Computed values

formula, symmetry, theory, result
PtAsS, Pca2_1, r²SCAN, imaginary dielectric function ε2 (interband only) at 0.5 eV 63; imaginary dielectric function ε2 (interband only) at 0.75 eV 33; imaginary dielectric function ε2 (interband only) at 1 eV 12; imaginary dielectric function ε2 (interband only) at 1.25 eV 17; imaginary dielectric function ε2 (interband only) at 1.5 eV 12; imaginary dielectric function ε2 (interband only) at 2 eV 7.7
TiTa5C3, C2/m, r²SCAN, CIELAB lightness L* 75; CIELAB red-green coordinate a* 1; CIE b* 1; metric chroma C*ab 1
K2PtNpO6, I4/mmm, r²SCAN, imaginary dielectric function ε2 (interband only) at 0.5 eV 24; imaginary dielectric function ε2 (interband only) at 0.75 eV 8.5; imaginary dielectric function ε2 (interband only) at 1 eV 2.7; imaginary dielectric function ε2 (interband only) at 1.25 eV 1.9; imaginary dielectric function ε2 (interband only) at 1.5 eV 3.3; imaginary dielectric function ε2 (interband only) at 2 eV 6.2
MnTe2O5, P4_2/nbc, HSE06, calculated bandgap 3.2 eV